{"compound": "AlB3P2Sb2", "space_group": "Amm2, #38", "system": "+5.4% shear strain between [100] and [010]", "method": "DFT-r2SCAN", "DOS within ~0.2 eV of E_F [states/eV per atom]": 0.145, "strain energy E_s [meV per atom]": 7.061, "shear stress component [GPa]": 2.551}